Simulation summary

r2SCAN+rVV10 run on monoclinic NiSc2Ge6 in C2/m, #12, (0 0 1) surface, spin polarization neglected finished: surface energy per unit area = 1.34 J/m2